Computed values

a free-standing (010) film of 6 cation layers cut from polar orthorhombic (Pca21) Hf0.5Zr0.5O2 (polar axis c, Hf and Zr in alternate planes, with 1 × (O replaced by NH) on each face per 27 Å² cell) was studied in one-shot HSE06 on r²SCAN+rVV10 orbitals and geometries (remark: not checked against measurements), where its surface energy per unit area (mean of both faces, relative to the crystal and free NH3 and H2O at 0 K) equals 2.50 J m⁻², its relative energy (references: monoclinic P21/c bulk, free NH$_3$ and free H$_2$O, 0 K) equals 755.8 meV per cation, its parent bulk phase energy with the monoclinic (P21/c) bulk set to zero equals 66.1 meV per cation and its energy of reaction of the bare film with NH$_3$ to release H$_2$O, per O replaced by NH (exothermic if negative) equals 1.099 eV. Within HSE06 on r²SCAN+rVV10 geometries, an unsupported 6-cation-layer ZrO$_2$ (010) slab cleaved from the monoclinic P21/c phase (with 1 × (O replaced by NH) on each face per 27 Å² cell) (remark: not checked against measurements) is found to have a surface energy per unit area (mean of both faces, relative to the crystal and free NH3 and H2O at 0 K) of 1.98 J m⁻², a relative energy (references: monoclinic P21/c bulk, free NH$_3$ and free H$_2$O, 0 K) of 552.2 meV per cation and an energy of reaction of the bare film with NH$_3$ to release H$_2$O, per O replaced by NH (exothermic if negative) of 1.145 eV. Within LDA on r²SCAN+rVV10 geometries, a freestanding (110)-oriented HfO$_2$ thin film 8 cation layers thick, cut from the ferroelectric orthorhombic Pca2_1 phase (polar axis c, 2×1 cell, bare) (remark: not checked against measurements) is found to have a surface energy per unit area (mean of both faces) of 1.87 J m⁻², an excess energy over the monoclinic bulk crystal (space group P21/c) of 582.0 meV per cation, a parent bulk phase energy with the monoclinic (P21/c) bulk set to zero of 48.6 meV per cation and a magnitude of the vacuum-level offset between the two faces of 0.01 eV.